Task: estimate the HSE06 result for CNiSr [P4_2/mmc, tetragonal].
Answer: DOS within ~0.4 eV of EF 0.342 states/eV per atom and max. Γ phonon freq. (computed cell) 750.4 cm^-1

Task: estimate the AM05 result for CuFe2Pd4Pt [Cmmm, orthorhombic] (at 8 gigapascals).
Answer: calculated band gap Eg 0.00 eV

Q: What does HSE06 give for AlIr2Ti [Fm-3m, cubic] (constrained to the TiCo2Al lattice)?
A: The calculated band gap Eg is 0.00 eV.

Task: estimate the PET-OMat-S (machine-learned potential) result for Cd2S2Se2Ti [Fmm2, orthorhombic].
Answer: volume 28.4 Å3/atom

Task: estimate the vdW-DF2 result for Mg2PbSb4Si [I-4, tetragonal].
Answer: volume 36.6 Å3/atom

Task: estimate the vdW-DF2 result for AuFK2 [R-3m, rhombohedral].
Answer: CBM effective mass 0.47 m_0

Q: What does HSE06 give for Cu2Se4SnZn [I-42m, tetragonal]?
A: The calculated minimum vertical band gap is 0.606 eV.
Experiment gives Cu2Se4SnZn (I-4) a band gap of 1.0 eV (direct).

Task: estimate the optB88-vdW result for CdS2Sn [P4/mmm, tetragonal] (constrained to the CdPbS2 lattice) (remark: without LO-TO splitting).
Answer: highest phonon wavenumber at q = 0 (without LO–TO splitting) 154 cm^-1

Task: estimate the PBEsol result for Ag2MgS4Sn [I-42m, tetragonal].
Answer: directionally averaged hole effective mass (harmonic mean) 0.269 m_0, shear modulus (VRH average) 15.00 GPa, E_VRH 41.57 GPa, C11 70.79 GPa and C12 56.15 GPa

Task: estimate the HSE06 result for BrLaO2Pb [I4mm, tetragonal].
Answer: calculated minimum vertical band gap 4.173 eV

Task: estimate the r²SCAN result for GeI2Sr4Te [P2/m, monoclinic] ([100] axis strained uniaxially by +1.5%).
Answer: volume 39.2 Å3/atom

Q: What does TM give for K2O6RuTa [Fm-3m, cubic] (remark: not the ground state)?
A: The spin polarization P close to the Fermi level is 39.09 % and the max. atomic spin moment ms is 1.329 Bohr magnetons.